{"compound": "trigonal CsSbTeO6", "space_group": "#149", "method": "DFT-PBEsol", "CBM effective mass [mₑ]": 0.50}